First-principles data

Within DFT-PBEsol, Ti3Ni3GeSi2 (Imm2) (on the lattice of Ti3Pt3GeSi2) is found to have a strong optical absorption onset E_onset at 10 μm⁻¹ of 1.206 eV, a reflectance R at λ = 589 nm of 57.19 %, an index of refraction at 589 nm of 4.126, an extinction coefficient κ (λ = 589 nm) of 3.504, an index of refraction at 193 nm of 1.157 and an extinction coefficient κ (λ = 193 nm) of 2.260.
Within DFT (LDA), Al6PSb5 (Pmmm) (at 4.5 GPa) is found to have an average DOS within approximately ±0.4 eV of the Fermi level of 0.464 states/eV per atom.
KAg3HfTe4 (P-43m) was studied in M06-SX, where its calculated direct band gap equals 3.088 eV and its hole eff. mass (directional harmonic avg.) equals 0.506 mₑ.
C14Cl8S2 (P21/c) was studied in rVV10, where its average electron effective mass equals 1.70 mₑ.
Within DFT-r2SCAN, MgSbTe2Br (C2/m) is found to have a formation energy of -0.76 eV atom⁻¹.
Nb2CoAl4 (Cm) (spins ferromagnetic) was studied in DFT-PBEsol, where its average DOS within approximately ±0.4 eV of the Fermi level equals 0.601 states/eV per atom, its spin polarization near the Fermi level equals -4.01 % and its maximum local spin moment equals 0.413 Bohr magnetons.
Within DFT-r2SCAN, L12 TiAl3 (Pm-3m) is found to have a volume per atom of 15.5 Å3/atom.
Mn5Pd (P-3m1) was studied in N12 (remark: doubtful), where its calculated band gap equals 0.00 eV.
Within rev-vdW-DF2, Bi2Se (P-3m1) is found to have a volume per atom of 31.8 Å3/atom.
Within DFT (LDA), CeSc2In3 (P4/mmm) is found to have a calculated band gap of 0.00 eV.
Pb3Nb2SnO9 (P-3m1) was studied in DFT-r2SCAN, where its average DOS within approximately ±0.4 eV of the Fermi level equals 0.352 states/eV per atom.
Cu2HgSiSeS2Te (Cm) was studied in SevenNet-l3i5 (machine-learned potential), where its lowest zone-center optical phonon frequency (negative if imaginary) equals 24.93 cm^-1.